Within r2SCAN, MnZnAs [P21/m, no. 11] is found to have a ρ_calc of 6.64 g/cm^3, an energy above the convex hull of competing phases of 60 meV atom⁻¹, an atomisation energy per atom of 2.77 eV atom⁻¹ and a DOS(E_F) of 0.27 per eV per atom.
NaAuSe2 [P21/c, no. 14] was studied in PBE, where its ρ_calc equals 6.19 g/cm^3, its energy above the convex hull of competing phases equals -22 meV atom⁻¹ and its atomisation energy per atom equals 2.86 eV atom⁻¹.
CaAu3Ge2 [Imma, no. 74] was studied in r2SCAN, where its ρ_calc equals 10.51 g/cm^3, its energy above the convex hull of competing phases equals 196 meV atom⁻¹, its atomisation energy per atom equals 3.59 eV atom⁻¹ and its DOS(E_F) equals 0.40 per eV per atom.
Yb2ZrS4 [C2/m] was studied in r2SCAN, where its ρ_calc equals 5.83 g/cm^3 and its atomisation energy per atom equals 5.25 eV atom⁻¹.
Experiment gives VH2 (Fm-3m) a density of 4.51 g/cm³ and a cohesive energy of 3.42 eV per atom. Within r2SCAN, vanadium dihydride (VH2) [I4/mmm, no. 139] is found to have a ρ_calc of 4.44 g/cm^3, an atomisation energy per atom of 3.40 eV atom⁻¹ and a DOS(E_F) of 0.41 per eV per atom.
Li2VO2F [C2/m] was studied in r2SCAN+U, where its ρ_calc equals 3.67 g/cm^3 and its energy above the convex hull of competing phases equals 51 meV atom⁻¹.
Hf2NiAl3 [R-3m, no. 166] was studied in r2SCAN, where its ρ_calc equals 8.54 g/cm^3 and its atomisation energy per atom equals 5.27 eV atom⁻¹.
Li7U2N6 [Cmmm, no. 65] was studied in r2SCAN, where its ρ_calc equals 4.91 g/cm^3, its energy above the convex hull of competing phases equals 64 meV atom⁻¹, its atomisation energy per atom equals 4.40 eV atom⁻¹ and its DOS(E_F) equals 0.26 per eV per atom.